DFT results

tungstic oxide (#113), Pd(W) defect, sublattice concentration 1/8 by TASK → total spin moment ms of the cell 2 Bohr magnetons, highest spin magnetic moment among all atomic sites 0.824 Bohr magnetons
Ag3Mg4Ge (#166) by SevenNet-l3i5 (machine-learned potential) → elastic stiffness coefficient c44 8.78 GPa, ν (Hill average) 0.431, longitudinal wave speed cL in a polycrystal 3.739 km/s, transverse sound velocity vt of the polycrystalline aggregate 1.299 km/s, Debye temperature (elastic) 165.2 K
SnRhTe (100) surface (#14), slab thickness = 11.8 Å by DFT (r2SCAN) → mean distance to the closest neighbouring atom 2.607 Å, film thickness (nucleus to nucleus) 10.10 Å, minimum atomic pair distance r_min 2.541 Å
WV3Se8 (Cm) by PBEsol+DMFT → maximum PM-phase persistent d-shell moment 0.560 Bohr magnetons, max. d-shell μ_inst 1.878 Bohr magnetons, quasiparticle mass enhancement 1/Z 1.495
MnCoZn2 (I4/mmm), (100) surface, 5.5 Å film by DFT (r2SCAN) → work function 4.16 eV
BiAlCa2O6 (#14), Sn(Bi) defect, sublattice concentration 1/4 by DFT (PBEsol) → total spin moment ms of the cell 0.936 Bohr magnetons, highest spin magnetic moment among all atomic sites 0.107 Bohr magnetons
Al3Mn3SiGe2 (#42) by DFT (PBEsol) (remark: doubtful) → conduction-band effective mass 0.96 m_0
ordered PtS0.5Se1.5 (#11), 2D slab, 1 ML by r²SCAN+D3(BJ) → ionisation energy 6.08 eV
NiPdCaP2 (#119) by DFT (PBEsol) → density of states N(E) averaged over approximately EF ± 0.2 eV 0.416 states/eV per atom, Voigt–Reuss–Hill shear modulus 60.65 GPa, VRH Young's modulus 157.3 GPa, elastic stiffness coefficient c11 208.6 GPa, elastic stiffness coefficient c12 63.44 GPa, elastic stiffness coefficient c13 98.60 GPa
Ti4Pb2O9Cl2 (#12) by DFT (LDA) → calculated band gap Eg 2.00 eV
TiVN (P21/c) by SevenNet-l3i5 (machine-learned potential) → Voigt–Reuss–Hill shear modulus 96.14 GPa, VRH Young's modulus 256.6 GPa, ν (Hill average) 0.335, longitudinal wave speed cL in a polycrystal 8.414 km/s, transverse sound velocity vt of the polycrystalline aggregate 4.197 km/s, Debye temperature (elastic) 622.1 K
Ni5Si (Cmmm), (010) surface, 10.2 Å film by hybrid DFT (HSE06) → density of states N(E) averaged over approximately EF ± 0.2 eV 0.335 states/eV per atom, highest spin magnetic moment among all atomic sites 0.762 Bohr magnetons
Mg2Rh3In (P4/mmm), (110) surface, 4.4 Å film by rev-vdW-DF2 (remark: doubtful: it includes the strain energy of another functional's geometry) → surface energy γ 1.52 J m-2
KCrOsO6 (P312), (11-20) surface, 7.6 Å film by DFT (r2SCAN) (remark: not the ground state) → mean distance to the closest neighbouring atom 1.898 Å, film thickness (nucleus to nucleus) 8.001 Å, minimum atomic pair distance r_min 1.563 Å
Pb4AuAgCa2 (#115) by PET-OMat-S (machine-learned potential) → mean atomic volume 27.2 A^3/atom
YIrZn4 (F-43m), neutral Zn-on-Ir antisite, 24-atom cell, from the pure elements by DFT (PBEsol) → energy of formation 2.65 eV
Y6SiTe3S2 (C2/m), (010) surface, 12.2 Å film by PET-OMat-S (machine-learned potential) → surface energy γ 0.68 J m-2
Ru5W, slab model of the (10-10) surface, t_film ≈ 8 Å, surface ∥ parent {11-20}_hex, Co replacing the outermost Ru by hybrid DFT (HSE06) → density of states N(E) averaged over approximately EF ± 0.2 eV 0.501 states/eV per atom, spin polarization near EF -27.14 %, highest spin magnetic moment among all atomic sites 2.235 Bohr magnetons
SrTe2 (100) surface (#140), slab thickness = 10.4 Å by WC (remark: doubtful: it includes the strain energy of another functional's geometry) → surface energy γ 0.47 J m-2
Zn2Zr4S (100) surface (#12), slab thickness = 8.9 Å by DFT (r2SCAN) → mean distance to the closest neighbouring atom 2.521 Å, film thickness (nucleus to nucleus) 7.678 Å, minimum atomic pair distance r_min 2.422 Å
PdScP (#62) by DFT (PBEsol) (remark: without LO-TO splitting) → highest-frequency Γ mode without LO–TO splitting 361 cm-1
ZnYMg (#189) by DFT (r2SCAN) → mean atomic volume 22.6 A^3/atom
MoW2Ta (#44), V(Mo)× defect, 36-atom supercell, referenced to the pure elements by DFT (PBEsol) → energy of formation 4.34 eV
strontium orthogermanate (010) surface (#70), slab thickness = 10.4 Å by OFR2 → CBM depth below vacuum 2.27 eV